crystal & symmetry & case & method & calculated band gap [eV] \\
\hline
Al2InGaO6 & P-3m1 & +2.25% uniaxial strain along [0001], other dimensions held & LDA & 2.71 \\